Calculations on the recoil ejection of HfF from the surface of reconstructed amorphous HfO2 with F (HfF kicked collectively along the outward normal, 2 Hf–O + 3 Hf–F bonds to the surface, Hf depth 1.90 Å below the top atom, cell area 1.19 nm², 0 K) with r²SCAN molecular dynamics (remark: not checked against measurements; a learned potential made the glass) yield an estimated asymptotic outward kinetic energy of HfF3O for an initial recoil energy of 17.19 eV of 0.63 eV, an estimated asymptotic outward kinetic energy of HfF3O for an initial recoil energy of 17.42 eV of 0.82 eV, an estimated asymptotic outward kinetic energy of HfF3O for an initial recoil energy of 21.98 eV of 3.82 eV and an estimated asymptotic outward kinetic energy of HfF3O for an initial recoil energy of 28.36 eV of 7.62 eV.